Computed values

rhombohedral CsYIn2Br6 (R3) was studied in HISS, where its softest optical mode frequency at q = 0 (negative if unstable) equals 29.89 cm⁻¹.
tetragonal HfTiN2 (I41/amd) was studied in PBEsol, where its softest optical mode frequency at q = 0 (negative if unstable) equals 137.8 cm⁻¹, its basal-plane ρe-ph at 300 K equals 19.53 uOhm cm, its phonon-induced electrical resistivity in the c direction at 300 K equals 23.25 uOhm cm, its total EPC strength λ equals 0.854 and its average distance an electron travels between collisions at 300 K equals 3.449 nm.
Within PBEsol, rhombohedral Mg6ZnO7 (R-3m) is found to have a softest optical mode frequency at q = 0 (negative if unstable) of 92.34 cm⁻¹, an average ε∞ of 3.395, an average κL at 300 K of 15.68 W m-1 K-1, a κL perpendicular to c at 300 K of 18.82 W m-1 K-1, a lattice thermal conductivity κL along c at 300 K of 9.378 W m-1 K-1 and an average κL at 300 K (isotopically pure) of 16.59 W m-1 K-1.
Within r2SCAN, orthorhombic RuPtO4 (Cmmm) (+2.4% biaxial strain in the (001) plane, other dimensions held) is found to have a softest optical mode frequency at q = 0 (negative if unstable) of 143.2 cm⁻¹.
Ruddlesden-Popper Ba2ZrO4 was studied in SOGGA, where its softest optical mode frequency at q = 0 (negative if unstable) equals 78.21 cm⁻¹, its average ε∞ equals 4.610, its isotropically averaged refractive index n(λ → ∞) equals 2.147 and its birefringence (ne − no) equals 0.038.
LaPdGa (C2/m) was studied in PBEsol, where its softest optical mode frequency at q = 0 (negative if unstable) equals 74.75 cm⁻¹, its total EPC strength λ equals 0.614 and its average distance an electron travels between collisions at 300 K equals 3.603 nm.
Within r2SCAN+rVV10, rhombohedral WHfS2Se2 (R3m) is found to have a softest optical mode frequency at q = 0 (negative if unstable) of 20.91 cm⁻¹.
Within Stillinger-Weber (force field), rhombohedral Cd2Hg2ZnTe5 (R3m) is found to have a softest optical mode frequency at q = 0 (negative if unstable) of 23.98 cm⁻¹.